| Crystal | Symmetry | Case | Functional | Result |
|---|---|---|---|---|
| L11 NiCu | R-3m | -1% biaxial strain in the (0001) plane | LDA | average Fermi velocity 3.696 10⁵ m/s; largest single-site spin moment (m_max) 0.000 μB |
| PbMgSeTe | R3m | at 2 GPa | PBE | average volume per atom 27.4 Å³ per atom |